Computed values

Crystal & Space group & Functional & Result \\
\hline
TcRu2Si2 & I4mm & DFT-r2SCAN & magnetization M 0.0 Bohr magnetons per atom \\
KClO3 & R3m & DFT-HSE06 & magnetization M 0.0 Bohr magnetons per atom \\
Ir2BeB2 & I4/mmm & DFT-r2SCAN & average volume per atom 11 Å³ per atom \\
rhombohedral Sb2Te3 & - & optB86b-vdW & magnetization M 0.0 Bohr magnetons per atom \\
HgNiS2 & P2_1/c & r2SCAN+rVV10 & average volume per atom 18 Å³ per atom \\
TlMg2TaO6 & R3 & DD-r2SCANH with spin-orbit coupling & calculated Eg 4.0 eV \\
CdSnF6 & R-3 & DFT-r2SCAN & highest Γ-point phonon frequency without LO–TO splitting 603 cm⁻¹; frequency of the most intense Raman mode in the 120–400 cm⁻¹ range 193 cm⁻¹; dS/dΩ of the strongest Raman line within 120–400 cm⁻¹ 23.8 10⁻⁹ per cm and steradian; combined scattering efficiency of all Raman peaks from 120 to 400 cm⁻¹ (longitudinal optical phonons omitted) 44.0 10⁻⁹ per cm and steradian; area of the most intense Raman band in the 120–400 cm⁻¹ range as a percentage of the full-spectrum area 24 % \\
Ca2AsCl & R-3m & DFT-r2SCAN & r2SCAN electronic dielectric constant 5.27 \\
In2S3 & R3m & optB86b-vdW & magnetization M 0.0 Bohr magnetons per atom \\
LiSbO3 & R3c & DFT-HSE06 & calculated minimum direct band gap 3.98 eV; density ρ 5.77 g cm⁻³; energy relative to competing phases 27 meV/atom \\
CuTlIn3 & P4/nmm & DFT-r2SCAN & magnetization M 0.0 Bohr magnetons per atom \\
BaGe & Cmcm & r2SCAN+rVV10 & charge-current spin polarization Pj (majority spin positive) 0.0 %; Fermi velocity (RMS average) 4.03 10⁵ m/s; lowest plasma frequency ωp along any direction 0.94 eV; ρλ product 71.1 10⁻¹⁶ Ω m²; (ρλ)_min (best transport axis) 42.4 10⁻¹⁶ Ω m²; resistivity × electron MFP, worst axis 182.3 10⁻¹⁶ Ω m² \\